Computed values

## HfO<sub>2</sub> (polar orthorhombic Pca2₁) doped with Sm on 12.5% of the cation sublattice and charge-balanced by vacancies on 3.12% of O sites, σ = 0, Hf<sub>28</sub>Sm<sub>4</sub>O<sub>62</sub> SQS (one configuration), monodomain, direction 1 = longest axis, direction 3 = +P defined from the fluorite structure
GGA-PBEsol results
remark: not checked against measurements
elastic constant C11: 316 GPa
elastic constant C22: 360 GPa
elastic constant C33: 363 GPa
elastic constant C23: 129 GPa
elastic constant C13: 111 GPa
elastic constant C12: 141 GPa

## TiN(001)/m-HfO<sub>2</sub>(010)/TiN(001) (+3.7 O/nm²), N atom (bonded to 1 H at 1.04 Å and 3 Ti at 2.15 to 2.29 Å; bonded to the added H; 2.1 Å into the electrode from the electrode's outer plane) at interstitial H (2.7 Å into the electrode from the electrode's outer plane) in a stack
PBEsol ΔSCF on r2SCAN geometries results
remark: atoms' shifts narrowly missed their lab check; one small model of the interface
core-level N 1s binding energy (from the Fermi level, calibrated to one measured line): 397.85 eV
core-level N 1s binding-energy shift (relative to the mean line inside the electrode without the defect): 0.47 eV
initial-state part of the N 1s shift (relative to the mean line inside the electrode without the defect): 0.16 eV
final-state (screening) part of the N 1s shift (relative to the mean line inside the electrode without the defect): 0.31 eV

## IrH(CO)<sub>2</sub>* fragmentation step giving IrH(CO)* + CO* on an Ir(111) slab
r2SCAN+rVV10//rev-vdW-DF2 results
remark: the same calculation in rev-vdW-DF2 missed its lab check
activation barrier from the adsorbed reactant: 0.22 eV

## the reaction N2O* → NO* + N* on Ru(0001) precovered with 1.9 (EtCp) per nm², 1.59 nm² cell
RPBE//rev-vdW-DF2 results
remark: not checked against measurements
reaction energy (each species adsorbed separately): -2.62 eV

## perovskite (SrTiO<sub>3</sub>)_4 containing 3 substitutional Ba at Sr positions, lowest arrangement found, (111) film at -2% biaxial strain, space group Pm, pseudocubic axes a ≤ b ≤ c, single domain at 0 K and fixed strain
GGA-PBEsol results
remark: the same calculation in r2SCAN+rVV10 missed its lab check; functionals disagree on how polar it is; for one orientation of the dopants; seems to include a switch that may be irreversible; the cell is polar, so this may be a frozen ferroelectric's response; r2SCAN+rVV10 missed a lab check of how strain shifts anatase's soft mode; omits the quantum motion that keeps real SrTiO3 non-polar
polarization induced by 1 MV/cm (normal to the film, in the softer sense): 59.97 μC/cm²
energy density stored at 1 MV/cm (normal to the film, in the softer sense): 2.42 J/cm³

## amorphous mixed oxide of indium, gallium and zinc in the atomic proportions 5:1:3, Ga atom (bonded to 5 O; to 4 O without the defect; 3.36 Å from the defect) at an O vacancy holding one H (charge -1; as H on metal; the missing O was bonded to 2 In, 1 Ga and 1 Zn; nearest metals In at 1.8 Å, In at 1.9 Å, In at 2.7 Å, In at 3.3 Å and Ga at 3.6 Å)
r²SCAN results
remark: not checked against measurements; a learned potential made the glass; it may ionize in a larger cell; metals trap two of the electrons, and in HSE06 such forms are almost never as stable as charge +1; without the cell's charged background, about 0.2 eV higher per unit of positive charge; with the core hole its sign may differ
initial-state Ga 1s binding-energy shift (relative to its element's mean in the defect-free film): -0.31 eV
initial-state Ga 1s binding-energy shift (relative to the same atom without the defect): -0.40 eV

## Gd-doped wurtzite GaN with Gd on 8.33% of cation sites, (0001) epitaxial film, +1% biaxial strain, alloy modeled by one Ga<sub>44</sub>Gd<sub>4</sub>N<sub>48</sub> SQS, polarization reversal of 48 formula units along the lowest path found without constraints
r2SCAN+rVV10 results
remark: 4f levels left out
volume per cation site (at the transition state): 24.33 Å³
c/a ratio (at the transition state): 1.611
calculated band gap (at the transition state): 1.97 eV

## amorphous In-Ga-Zn oxide (In:Ga:Zn = 2:1:2), O atom (neighbours Zn at 1.88 Å (which has 3 O), In at 2.06 Å (4 O), In at 2.13 Å (6 O); 2.95 Å from the defect) at an O vacancy (charge +1; the missing O was bonded to 1 In, 1 Ga and 1 Zn; nearest metals Zn at 1.8 Å, In at 1.9 Å, Ga at 2.4 Å, Zn at 3.0 Å and In at 3.3 Å)
HSE06 on r2SCAN geometries results
remark: a learned potential made the glass; this form is never the stable one in HSE06
net s spin on the atom (in its PAW sphere): 0.008 electrons
net p spin on the atom (in its PAW sphere): 0.094 electrons